formula	system	method	remark	result
Si-Br cleavage in SiH(SiH₃)₂-Br by F⁻ (halogen-etched Si cluster model, aqueous)	associative attack at 1 molar etchant, with 3 more water molecules included explicitly	ωB97M-V/SMD//B3LYP-D4	this method missed its lab check; no saddle was found, so a constrained structure stands in for it	Gibbs energy of the first transition state relative to the separated reactants (Si-F forms, 25 °C) 32.4 kJ/mol; Gibbs energy of the second transition state relative to the separated reactants (Si-Br breaks, 25 °C) -13.4 kJ/mol
gas-phase protolysis MoO2Cl2 + (CH3)2NNH2 → MoO2(CH3N(CH3)NH)Cl + HCl	-	ωB97X-D3(BJ)	-	Mo-Cl distance (reacting bond in the first reactant) 2.24 Å; Mo-Cl Mayer bond order (reacting bond in the first reactant) 1.00; Hirshfeld charge on the Mo in the first reactant 0.89 e; H-N distance (reacting bond in the second reactant) 1.01 Å; H-N Mayer bond order (reacting bond in the second reactant) 0.99